{"compound": "alpha-quartz SiO2", "space_group": "#154", "system": "(F_O + H_i) complex, charge 0, atom: F with 1 Si at 1.59 Å, part of the defect", "method": "HSE06 ΔSCF on r2SCAN geometries", "remark": "such values missed their lab check, which had only other elements", "F 1s core-level binding energy shift relative to substitutional F on the O site in charge state +1 [eV]": -3.93}